La3CuSnSe7 in P63, #173 (biaxially strained by +2% in the (0001) plane) was studied in GGA-PBEsol, where its volume per atom equals 26.0 Å^3/atom.